Computed values

DD-r2SCANH with spin-orbit coupling gives tantalum dioxide chloride in Cmcm, orthorhombic a minimum direct energy gap less the fundamental gap with the dielectric-dependent hybrid DD-r²SCANH of 0.00 eV.

DD-r2SCANH with spin-orbit coupling predicts that RhOF in Pmn21, orthorhombic has a minimum direct energy gap less the fundamental gap with the dielectric-dependent hybrid DD-r²SCANH of 0.09 eV.

DD-r2SCANH gives lithium aluminum tetrafluoride in P21/c, monoclinic a minimum direct energy gap less the fundamental gap with the dielectric-dependent hybrid DD-r²SCANH of 0.00 eV.

DD-r2SCANH gives monoclinic dimagnesium nickel tetrahydride a minimum direct energy gap less the fundamental gap with the dielectric-dependent hybrid DD-r²SCANH of 0.11 eV.

DD-r2SCANH with spin-orbit coupling predicts that cubic perovskite CsCaF3 in Pm-3m has a minimum direct energy gap less the fundamental gap with the dielectric-dependent hybrid DD-r²SCANH of 0.00 eV.

DD-r2SCANH with spin-orbit coupling predicts that tetragonal strontium tin oxide has a minimum direct energy gap less the fundamental gap with the dielectric-dependent hybrid DD-r²SCANH of 0.03 eV.

DD-r2SCANH with spin-orbit coupling gives K2TlAc3Se6 in C2/m, monoclinic a minimum direct energy gap less the fundamental gap with the dielectric-dependent hybrid DD-r²SCANH of 0.28 eV.

DD-r2SCANH with spin-orbit coupling gives cubic perovskite rubidium magnesium trifluoride in Pm-3m, cubic a minimum direct energy gap less the fundamental gap with the dielectric-dependent hybrid DD-r²SCANH of 0.03 eV.

DD-r2SCANH with spin-orbit coupling predicts that Cs2PbCu4S4 in C2/m has a minimum direct energy gap less the fundamental gap with the dielectric-dependent hybrid DD-r²SCANH of 0.15 eV.

DD-r2SCANH with spin-orbit coupling predicts that LiLu3O5 in C2, monoclinic has a minimum direct energy gap less the fundamental gap with the dielectric-dependent hybrid DD-r²SCANH of 0.00 eV.

DD-r2SCANH with spin-orbit coupling predicts that SrTh2O4(O2) in P63/mmc, hexagonal has a minimum direct energy gap less the fundamental gap with the dielectric-dependent hybrid DD-r²SCANH of 0.24 eV.

DD-r2SCANH with spin-orbit coupling gives LiCuIn2Te4 in I-4, tetragonal a minimum direct energy gap less the fundamental gap with the dielectric-dependent hybrid DD-r²SCANH of 0.00 eV.

DD-r2SCANH with spin-orbit coupling gives Sr2InSbO6 in P21/c, monoclinic a minimum direct energy gap less the fundamental gap with the dielectric-dependent hybrid DD-r²SCANH of 0.05 eV.

DD-r2SCANH with spin-orbit coupling predicts that rubidium tetrafluoroaurate(III) in C2/m, monoclinic has a minimum direct energy gap less the fundamental gap with the dielectric-dependent hybrid DD-r²SCANH of 0.10 eV.

DD-r2SCANH with spin-orbit coupling predicts that orthorhombic lanthanum orthotantalate has a minimum direct energy gap less the fundamental gap with the dielectric-dependent hybrid DD-r²SCANH of 0.07 eV.

DD-r2SCANH with spin-orbit coupling gives BaMg2Sb2 in I4/mmm, tetragonal a minimum direct energy gap less the fundamental gap with the dielectric-dependent hybrid DD-r²SCANH of 0.23 eV.

DD-r2SCANH with spin-orbit coupling gives LiCuF4 in P21/c, monoclinic a minimum direct energy gap less the fundamental gap with the dielectric-dependent hybrid DD-r²SCANH of 0.17 eV.

DD-r2SCANH with spin-orbit coupling predicts that caesium hexafluoroplatinate(IV) in P-3m1, trigonal has a minimum direct energy gap less the fundamental gap with the dielectric-dependent hybrid DD-r²SCANH of 0.01 eV.

DD-r2SCANH with spin-orbit coupling predicts that HfSeBr2 in C2/m, monoclinic has a minimum direct energy gap less the fundamental gap with the dielectric-dependent hybrid DD-r²SCANH of 0.16 eV.

DD-r2SCANH with spin-orbit coupling gives BaMg5Sb4 in P-3m1, trigonal a minimum direct energy gap less the fundamental gap with the dielectric-dependent hybrid DD-r²SCANH of 0.87 eV.

DD-r2SCANH with spin-orbit coupling predicts that (Br2)(Cl2)(ICl3) in P1, triclinic has a minimum direct energy gap less the fundamental gap with the dielectric-dependent hybrid DD-r²SCANH of 0.09 eV.

DD-r2SCANH with spin-orbit coupling gives CsSn2Cl5 in I4/mcm, tetragonal a minimum direct energy gap less the fundamental gap with the dielectric-dependent hybrid DD-r²SCANH of 0.06 eV.

DD-r2SCANH with spin-orbit coupling predicts that HgWO4 in C2/c has a minimum direct energy gap less the fundamental gap with the dielectric-dependent hybrid DD-r²SCANH of 0.33 eV.

DD-r2SCANH with spin-orbit coupling predicts that barium metaborate in P212121, orthorhombic has a minimum direct energy gap less the fundamental gap with the dielectric-dependent hybrid DD-r²SCANH of 0.15 eV.